LAK gives Zr replacing Cr (Zr_Cr) in C11b Cr2Al (substitution level 1/18) (remark: doubtful: it includes the strain energy of another functional's geometry) a substitution energy of 1.15 eV.

MS1 gives Zn replacing Ag (Zn_Ag) in SrAgVO4 in P21/m (substitution level 1/4) (remark: doubtful: it includes the strain energy of another functional's geometry) a substitution energy of -0.31 eV.

r²SCAN+SOC predicts that Zr substituting for Mo in MoP in P3m1 (1 in 18) (remark: doubtful: it includes the strain energy of another functional's geometry) has a substitution energy of -0.82 eV.

HSE06 gives Zn replacing Ge (Zn_Ge) in Sr2NiGe in R3m (substitution level 1/7) a substitution energy of 1.04 eV.

HSE06 gives Al substituting for Zn (site 4 of 5) in MgZn5S3Se3 in Cm (1 in 15) (remark: doubtful: it includes the strain energy of another functional's geometry) a substitution energy of 1.56 eV.

PBEsol gives S replacing Cl (S_Cl) (12-fold site) in Ba2SrCl6 in P-62m (substitution level 1/36) a substitution energy of 3.34 eV.

mBEEF predicts that Au replacing Pd (Au_Pd) in YPt5Pd2 in Pbam (substitution level 1/8) (remark: doubtful: it includes the strain energy of another functional's geometry) has a substitution energy of 0.25 eV.

r²SCAN gives Ge replacing As (Ge_As) (site 3 of 3) in Ba2Au3CuAs4 in C222 (substitution level 1/12) a substitution energy of 0.44 eV.

rVV10 predicts that Y substituting for Nb in 1T-NbSe2 in P-3m1 (1 in 9) has a substitution energy of -1.47 eV.

PET-OMat-S (machine-learned potential) gives In replacing Sn (In_Sn) in SnSiTe3 in P-1 (substitution level 1/6) a substitution energy of 0.14 eV.

PET-OMat-S (machine-learned potential) predicts that Cd replacing Al (Cd_Al) in LuAP in Imma (substitution level 1/8) has a substitution energy of 7.57 eV.

r²SCAN+D3(BJ) predicts that Cu replacing Zn (Cu_Zn) in CdSnZnO3 in P21/m (substitution level 1/4) has a substitution energy of 1.82 eV.